First-principles data

cubic CoSi (100) on cubic TiC (100) by r2SCAN+rVV10 -> work of interfacial separation 3.55 J m⁻², closest atomic contact across the interface 1.94 Å, work function difference (CoSi minus TiC) -0.0309 eV
cubic CaF2 (110) on tetragonal SnO (001) by r2SCAN+rVV10 -> work of interfacial separation 0.292 J m⁻², closest atomic contact across the interface 3.37 Å, interface dipole potential step ΔV 0.104 eV
tetragonal TaMoN (001) on tetragonal ZnGa2Te4 (001), coincidence cell 2 by r2SCAN+rVV10 -> closest atomic contact across the interface 2.62 Å, interface dipole potential step ΔV -1.74 eV
orthorhombic Ba2ZnAs2 (010) on tetragonal FeF2 (110) by r2SCAN+rVV10 -> work of interfacial separation 0.764 J m⁻², closest atomic contact across the interface 2.60 Å, interface dipole potential step ΔV -2.34 eV